We ran r²SCAN+rVV10 on tetragonal SrSnSe2 [P4/mmm, no. 123] and found that its elastic constant (C11) is 90.5 GPa, its elastic constant (C12) is 47.4 GPa, its elastic constant (C13) is 14.4 GPa, its elastic constant (C33) is 124 GPa, its elastic constant (C44) is 14.7 GPa and its elastic constant (C66) is 55.9 GPa.

When C4H14MgN2O10P2 [P21] is calculated with r²SCAN+rVV10, the elastic constant (C46) is -2.8 GPa.

When monoclinic Sc4Cu2In5 [P2/m, no. 10] is calculated with r²SCAN, the elastic constant (C46) is 2.7 GPa.

When Heusler Pd2TiAl [Fm-3m, no. 225] is calculated with r²SCAN, the elastic constant (C11) is 189 GPa, the elastic constant (C12) is 163 GPa and the elastic constant (C44) is 58.8 GPa.

When monoclinic La2CrO6 [C2/c, no. 15] is calculated with r²SCAN, the elastic constant (C11) is 140 GPa, the elastic constant (C12) is 97.3 GPa, the elastic constant (C13) is 81.2 GPa, the elastic constant (C22) is 158 GPa, the elastic constant (C23) is 81.5 GPa and the elastic constant (C33) is 161 GPa.

When monoclinic AuInSi2Te6 [C2/c, no. 15] is calculated with r²SCAN+rVV10, the elastic constant (C11) is 46.3 GPa, the elastic constant (C12) is 15.0 GPa, the elastic constant (C13) is 17.1 GPa, the elastic constant (C22) is 21.4 GPa, the elastic constant (C23) is 24.9 GPa and the elastic constant (C33) is 46.1 GPa.

We ran r²SCAN on CuV(PO4)2 [P21/m] and found that its elastic constant (C46) is 13.0 GPa.

We ran r²SCAN on monoclinic LaTiTaO6 [C2, no. 5] and found that its elastic constant (C11) is 177 GPa, its elastic constant (C12) is 67.3 GPa, its elastic constant (C13) is 101 GPa, its elastic constant (C22) is 226 GPa, its elastic constant (C23) is 129 GPa and its elastic constant (C33) is 237 GPa.

When monoclinic Gd4Ni6Al23 [C2/m, no. 12] is calculated with r²SCAN, the elastic constant (C44) is 89.7 GPa, the elastic constant (C55) is 72.6 GPa, the elastic constant (C66) is 82.5 GPa, the elastic constant (C15) is -2.4 GPa, the elastic constant (C25) is 2.3 GPa and the elastic constant (C35) is 4.5 GPa.

When MgCu2Si2 [I4/mmm] is calculated with r²SCAN, the elastic constant (C11) is 150 GPa, the elastic constant (C12) is 72.5 GPa, the elastic constant (C13) is 88.8 GPa, the elastic constant (C33) is 197 GPa, the elastic constant (C44) is 26.5 GPa and the elastic constant (C66) is 21.3 GPa.

When triclinic BaCuIrO5 [P-1, no. 2] is calculated with r²SCAN, the elastic constant (C44) is 50.5 GPa, the elastic constant (C55) is 54.4 GPa, the elastic constant (C66) is 51.3 GPa, the elastic constant (C14) is -1.9 GPa, the elastic constant (C15) is 17.1 GPa and the elastic constant (C16) is -21.5 GPa.

We ran r²SCAN on tetragonal Ti2Nb2Rh [I4/mmm, no. 139] and found that its elastic constant (C11) is 234 GPa, its elastic constant (C12) is 150 GPa, its elastic constant (C13) is 127 GPa, its elastic constant (C33) is 256 GPa, its elastic constant (C44) is 61.8 GPa and its elastic constant (C66) is 48.8 GPa.

We ran r²SCAN on RbBS3 [P21/c] and found that its elastic constant (C11) is 26.8 GPa, its elastic constant (C12) is 11.7 GPa, its elastic constant (C13) is 10.4 GPa, its elastic constant (C22) is 32.0 GPa, its elastic constant (C23) is 6.0 GPa and its elastic constant (C33) is 68.3 GPa.

When triclinic NiRhBO5 [P-1, no. 2] is calculated with r²SCAN+U, the elastic constant (C44) is 97.9 GPa, the elastic constant (C55) is 99.3 GPa, the elastic constant (C66) is 98.0 GPa, the elastic constant (C14) is 14.1 GPa, the elastic constant (C15) is 36.8 GPa and the elastic constant (C16) is -28.7 GPa.

We ran r²SCAN on tetragonal TiNiAl2 [P4/mmm, no. 123] and found that its elastic constant (C11) is 223 GPa, its elastic constant (C12) is 94.7 GPa, its elastic constant (C13) is 115 GPa, its elastic constant (C33) is 197 GPa, its elastic constant (C44) is 131 GPa and its elastic constant (C66) is 95.3 GPa.

We ran r²SCAN on monoclinic PuO(AsO4) [C2/c, no. 15] and found that its elastic constant (C11) is 165 GPa, its elastic constant (C12) is 23.5 GPa, its elastic constant (C13) is 71.7 GPa, its elastic constant (C22) is 23.3 GPa, its elastic constant (C23) is 11.6 GPa and its elastic constant (C33) is 151 GPa.